{"compound": "a free-standing (-111) film of 6 cation layers cut from monoclinic (P21/c) HfO2", "system": "bare, doped with 1 La for Hf and 1 F for O per 44 Å² cell, dopants in the outermost cation layer", "method": "one-shot HSE06 on r2SCAN+rVV10 orbitals and geometries", "remark": "not checked against measurements", "solution energy (taking up hexagonal La2O3 and HF and giving off monoclinic HfO2 and H2O) [eV per La]": -2.390}